Tl2Sc2USe6 (space group C2/m, No. 12); r2SCAN+rVV10; magnitude of the spin contribution to the uranium magnetic moment in the presence of SOC 1.84 Bohr magnetons; total spin magnetic moment with spin-orbit coupling 1.89 μB per formula unit
FeRuIr2 (space group I4/mmm); r2SCAN; magnitude of the spin contribution to the iron magnetic moment in the presence of SOC 3.08 Bohr magnetons
BaNiNpSe3 (space group Cmcm, No. 63); r2SCAN+rVV10; magnitude of the spin contribution to the nickel magnetic moment in the presence of SOC 0.64 Bohr magnetons; magnitude of the spin contribution to the neptunium magnetic moment in the presence of SOC 3.30 Bohr magnetons; total spin magnetic moment with spin-orbit coupling 2.88 μB per formula unit
NiRh2Pt (space group P4/mmm, No. 123); r2SCAN; magnitude of the spin contribution to the nickel magnetic moment in the presence of SOC 1.02 Bohr magnetons; magnitude of the spin contribution to the rhodium magnetic moment in the presence of SOC 0.55 Bohr magnetons; magnitude of the spin contribution to the platinum magnetic moment in the presence of SOC 0.25 Bohr magnetons; total spin magnetic moment with spin-orbit coupling 2.26 μB per formula unit